Computed values

With r²SCAN, we obtain for a neutral Se-on-Te antisite (next to 1 Cd and 5 Pb) in Pb5CdSe3Te3 (space group P1) (24-atom cell) a theoretical maximum gap around the Fermi energy of 0.910 eV and a theoretical energy separation between the highest filled and lowest empty states of 0.910 eV.